Simulation summary

formula & space group & theory & remark & result \\
\hline
trigonal SrZnO$_{2}$ & P3$_{1}$21, trigonal & r2SCAN+D3(BJ) & - & harmonic mean of the directional hole effective masses 2.519 m_e; highest zone-center phonon frequency of the computed cell 651.7 cm⁻¹ \\
trigonal NaKSeS & P3m1, trigonal & SCAN & - & harmonic mean of the directional hole effective masses 1.258 m_e \\
rhombohedral Pb$_{7}$Se$_{6}$Te & R3m, rhombohedral & DFT (r2SCAN) & - & harmonic mean of the directional hole effective masses 0.723 m_e \\
orthorhombic Cd$_{5}$SSe$_{3}$Te & Imm2, orthorhombic & AM05 & - & harmonic mean of the directional hole effective masses 0.189 m_e \\
monoclinic Mg$_{3}$Zn$_{2}$CdCl$_{6}$ & C2/m, monoclinic & rVV10 & - & harmonic mean of the directional hole effective masses 0.409 m_e \\
monoclinic SrBaO$_{4}$ & C2/m, monoclinic & DFT-PBEsol & - & harmonic mean of the directional hole effective masses 2.863 m_e; VRH shear modulus G 41.16 GPa; Young's modulus E in the Hill approximation 105.5 GPa; VRH Poisson's ratio 0.281; longitudinal wave velocity of the polycrystalline aggregate 5.005 km s⁻¹ \\
monoclinic SrHfNb$_{2}$O$_{8}$ & C2/m, monoclinic & HLE17 & doubtful & harmonic mean of the directional hole effective masses 3.183 m_e \\
Mg2SiGeAs4 & I-4 & WC & - & harmonic mean of the directional hole effective masses 0.190 m_e; VRH shear modulus G 25.47 GPa; Young's modulus E in the Hill approximation 66.81 GPa; C11 91.87 GPa; C12 43.05 GPa \\
RbSrBi & P4/nmm & HLE17 & doubtful & harmonic mean of the directional hole effective masses 1.290 m_e \\
orthorhombic InAl$_{3}$P$_{2}$SbAs & Amm2, orthorhombic & MS0 & - & harmonic mean of the directional hole effective masses 0.214 m_e \\
Te4Sb3AsCl4 & Cm & SCAN+rVV10 & - & harmonic mean of the directional hole effective masses 0.646 m_e \\
rhombohedral RaGa$_{2}$H$_{6}$ & R3m, rhombohedral & N12 & doubtful & harmonic mean of the directional hole effective masses 1.338 m_e \\
Al2 Ga1 In1 P2 Sb2 & P2, #3 & PBEsol+D3(BJ)+SOC & doubtful: the gap is so narrow that the bands may be inverted & harmonic mean of the directional hole effective masses 0.191 m_e \\
rhombohedral MgBe$_{4}$S$_{2}$Se$_{3}$ & R3m, rhombohedral & DFT (r2SCAN) & - & harmonic mean of the directional hole effective masses 0.524 m_e \\
Zn5STe4 & R3m & DFT-PBEsol & - & harmonic mean of the directional hole effective masses 0.196 m_e; VRH shear modulus G 24.86 GPa; Young's modulus E in the Hill approximation 64.58 GPa; C11 91.05 GPa; C12 36.40 GPa \\
tetragonal Al$_{6}$P$_{2}$As$_{3}$Sb & P$\bar{4}$m2, tetragonal & DFT (r2SCAN) & doubtful & harmonic mean of the directional hole effective masses 0.409 m_e \\
monoclinic Au$_{2}$SnS$_{3}$ & Cc, monoclinic & vdW-DF3-opt1 & doubtful: the gap is so narrow that the bands may be inverted & harmonic mean of the directional hole effective masses 1.363 m_e \\
monoclinic MgPb$_{2}$Sn$_{3}$Te$_{6}$ & C2/m, monoclinic & DFT-PBEsol & - & harmonic mean of the directional hole effective masses 0.136 m_e \\
Ga3BP4 & Amm2 & DFT (LDA) & - & harmonic mean of the directional hole effective masses 0.222 m_e \\
TiSi3C4 & Pmm2 & DFT (LDA) & - & harmonic mean of the directional hole effective masses 1.070 m_e \\
monoclinic Cd$_{2}$MgHg$_{2}$ZnS$_{6}$ & Cm, monoclinic & DFT-PBEsol & - & harmonic mean of the directional hole effective masses 0.317 m_e; VRH shear modulus G 18.46 GPa; Young's modulus E in the Hill approximation 50.38 GPa; highest zone-center phonon frequency of the computed cell 351.6 cm⁻¹; ΔE$_{mix}$ vs. Cm Cd$_{2}$Hg$_{3}$ZnS$_{6}$ and Cm Cd$_{2}$Mg$_{3}$ZnS$_{6}$ 0.642 meV per atom; VRH Poisson's ratio 0.364 \\
Mg2AsN3 & Cmc21 & DFT (r2SCAN) & - & harmonic mean of the directional hole effective masses 1.310 m_e; VRH shear modulus G 77.89 GPa; Young's modulus E in the Hill approximation 198.1 GPa; VRH Poisson's ratio 0.271; longitudinal wave velocity of the polycrystalline aggregate 8.054 km s⁻¹ \\
rhombohedral PdPbF$_{6}$ & R$\bar{3}$, rhombohedral & DFT (r2SCAN) & - & harmonic mean of the directional hole effective masses 2.661 m_e \\
trigonal RbFeO$_{6}$Cl & P312, trigonal & r2SCAN+rVV10 & - & harmonic mean of the directional hole effective masses 2.179 m_e; largest atomic spin magnetic moment 1.677 μ_B \\